First-principles data

At the PET-OMat-S (machine-learned potential) level, orthorhombic WMo₃S₈ (space group Pmm2) (remark: doubtful: it includes the strain energy of another functional's geometry) shows a formation enthalpy of -0.86 eV per atom.
According to PBEsol, K2AgFeF6 (space group Fm-3m) has a formation enthalpy of -2.20 eV per atom.